DFT results

At the r2SCAN level, Ta2WN3 (P3) shows a near-Fermi-level density of states (DOS, window half-width ≈ 0.4 eV) of 0.364 states/eV per atom.
According to HSE06, the (1 1 0) facet of Fr2PdH6 (Fm-3m) (6.4 Å film) has a calculated Eg^dir of 4.436 eV.
At the LDA level, a neutral H interstitial in CaPb4S5 (I4/m) (40-atom cell, from the pure elements) (remark: doubtful: it includes the strain energy of another functional's geometry) shows a formation energy E_f of 0.85 eV.
At the HSE06 level, a neutral indium vacancy defect (Vac_In) (next to 4 As) in AgIn3As2S2 (P-4m2) (32-atom cell) shows a calculated widest band gap in the vicinity of the Fermi level of 0.653 eV and a calculated energy of the lowest unoccupied state relative to the highest occupied state of 0.000 eV.
According to r²SCAN+rVV10, the (11-20) facet of La6Co2Pd (P-31m) (13.9 Å film) has a surface energy γ of 0.95 J m⁻².
At the HSE06 level, a neutral indium interstitial (In_i) in In6P4AsSb (C2) (36-atom cell) shows a calculated energy of the lowest unoccupied state relative to the highest occupied state of 0.000 eV.
According to LDA, the (1 1 0) facet of Y2CuGa (Fm-3m) (7.4 Å film) has a near-Fermi-level density of states (DOS, window half-width ≈ 0.2 eV) of 0.773 states/eV per atom.
At the r²SCAN-L level, Pb2HgSnSe4 (P2/m) shows a near-Fermi-level density of states (DOS, window half-width ≈ 0.4 eV) of 0.181 states/eV per atom.
According to PET-OMat-S (machine-learned potential), a hafnium substitutional on manganese (Hf_Mn) in hexagonal Mn3Ga (1 in 18) (remark: not the ground state) has a substitution energy E_sub of 0.00 eV.
According to r2SCAN, Li2SrAsH (Cmcm) has a heat of formation of -0.89 eV atom⁻¹.
According to SevenNet-0 (machine-learned potential), a gold substitutional on ruthenium (Au_Ru) in Nb6MoRu (I4/mmm) (1 in 4) has a substitution energy E_sub of 0.69 eV.
At the r²SCAN+D3(BJ) level, ordered BaCdPBr0.75Cl0.25 (R3m) shows an effective mass of electrons of 0.20 m_0.
According to HSE06+D3(BJ), an indium substitutional on scandium (In_Sc) in ScSb3S6 (P21/m) (1 in 4) (remark: doubtful: it includes the strain energy of another functional's geometry) has a substitution energy E_sub of 4.48 eV.
At the WC level, a neutral chromium-on-calcium antisite (Cr_Ca) in Ca2CrTaO6 (C2/m) (40-atom cell) (remark: not the ground state) shows a total magnetization of the cell of 16 Bohr magnetons and a maximum site-projected spin moment of 3.610 Bohr magnetons.
At the r2SCAN level, the (1 1 0) facet of CdGeN2 (I-42d) (8.6 Å film) shows a VBM depth below vacuum of 5.70 eV.
At the EAM (force field) level, TaWMo4 (Cmmm) shows a polycrystalline shear modulus in the Voigt-Reuss-Hill approximation of 117.1 GPa, a Young's modulus (Voigt–Reuss–Hill average) of 306.6 GPa, a ν_VRH of 0.309, a vL (polycrystal) of 5.731 km s⁻¹, a polycrystalline shear wave velocity of 3.010 km s⁻¹ and an elastic-constant Debye temperature TD of 397.5 K.
According to vdW-DF3-opt1, the (1 0 0) facet of BaCoSi2 (Pmmn) (9.7 Å film) has a near-Fermi-level density of states (DOS, window half-width ≈ 0.2 eV) of 0.819 states/eV per atom.
According to vdW-DF2, a thin film exposing the (10-10) face of Ta2Fe3Co (about 12 Å thick (on the ordered crystal's own axes), with Mn for the outermost Fe) has a net spin moment of 0.58 μB per atom.
According to PBEsol+DMFT, a thin film exposing the (001) face of Nb2Cu (about 9 Å thick, with Zr for the outermost Nb) has a largest paramagnetic-state d-shell local moment at long times of 0.150 Bohr magnetons, a maximum instantaneous local moment of a d shell of 1.783 Bohr magnetons and a ratio of the quasiparticle effective mass to the band mass of 1.065.
At the r2SCAN level, a neutral tin interstitial (Sn_i) in Sn3BiTe4 (R-3m) (32-atom cell, from the pure elements) shows a formation energy E_f of 1.99 eV.
According to TASK, a chromium substitutional on cobalt (Cr_Co) in UCoO4 (Imma) (1 in 4) has a total magnetization of the cell of 13 Bohr magnetons and a maximum site-projected spin moment of 2.950 Bohr magnetons.
According to r2SCAN, ordered PbS0.25Se0.5Te0.25 (P4/mmm) has a unit-cell edge length a of 4.415 Å, a unit-cell parameter c of 12.41 Å, a density of 7.868 g/cm³, a ⟨dNN⟩ of 3.032 Å and a mean interatomic distance between lead and its 6 nearest neighbouring atoms of 3.116 Å.
According to r²SCAN+D3(BJ), a neutral sulfur interstitial (S_i) in NbSnS2Se2 (P-3m1) (24-atom cell) has a maximum atomic displacement in the host lattice of 1.446 Å.
At the r2SCAN level, a titanium substitutional on tantalum (Ti_Ta) (site 1 of 2) in Ta2MoAlN2 (P21/m) (1 in 8) shows a substitution energy E_sub of -1.48 eV.